DFT results

r2SCAN+rVV10 run on clean W(110), HfCl4 adsorbed on a full inhibitor layer of thiophene (bound by thiophene → C4H4S*; 2.7 per nm²), supercell area of 1.48 nm² finished: d_min(Hf_molecule–S_inhibitor) = 2.88 Å, height of the precursor's Hf relative to the undisturbed layer's topmost non-H atom = 1.8 Å, net Bader charge on the adsorbed molecule = -0.16 e